Simulation summary

formula	system	functional	shortest adsorbate-surface F(ads)···Ga(surf) contact (non-bonded) [Å]	largest change in d(S–F) from the free to the adsorbed molecule [Å]
SF6 adsorbed on hydroxylated β-Ga2O3(010), with 5.8 terminal OH and 5.8 bridging OH per nm²	coverage 0.73 per nm², intact	r2SCAN+rVV10	2.79	0.017